[r2SCAN] Y2Pd3GaSi4 [#115]: formation energy = -0.82 eV per atom